Computed values

Formula; Symmetry; Case; Functional; Remark; Result
SrGeF6; Fm-3m; -; PBEsol+D3(BJ)-ATM; doubtful; hole mass (harmonic mean over directions) 6.207 m_e
scotlandite (lead sulphite); -; -; DFT (LDA); -; hole mass (harmonic mean over directions) 2.801 m_e
monoclinic Cd4AtI7; #8; -; r2SCAN+rVV10; doubtful; hole mass (harmonic mean over directions) 0.784 m_e
orthorhombic Cd6SSe2Te3; #25; -; N12; -; "hole mass (harmonic mean over directions) 0.159 m_e; shear modulus (Hill average) 15.71 GPa; Young's modulus (Hill average) 42.15 GPa; Poisson's ratio (Hill average) 0.341; longitudinal speed of sound in a polycrystal 3.411 km/s"
orthorhombic KAlO2 (potassium metaaluminate); #61; biaxially strained by +0.8% in the (001) plane; DFT (r2SCAN); doubtful; hole mass (harmonic mean over directions) 4.317 m_e
monoclinic AlIn3P3As; #8; biaxially strained by +1.2% in the (010) plane; r2SCAN+D3(BJ); -; hole mass (harmonic mean over directions) 0.204 m_e
orthorhombic Sc4Cu4Se7S; #44; fixed Cu4In4Se7S cell; DFT (PBEsol); -; hole mass (harmonic mean over directions) 1.001 m_e
rhombohedral SnCaC2O6; #148; biaxially strained by +3% in the (0001) plane; DFT (LDA); -; "hole mass (harmonic mean over directions) 2.237 m_e; energy relative to the unstrained cell 7.353 meV/atom; mean in-plane stress, positive in tension 3.207 GPa"